| compound | case | method | remark | shortest Mo_ads–Mo_surf distance [Å] | minimum adsorbate–surface F–Mo distance [Å] | r_max(Mo–F), adsorbate-internal bonds [Å] |
|---|---|---|---|---|---|---|
| MoF2 adsorbed on Mo(110) precovered with 6.2 O per nm² | 1.12 nm² cell | rev-vdW-DF2 | the layer rearranges into a higher form than its reference, and a lower one may exist | 2.44 | 2.21 | 2.01 |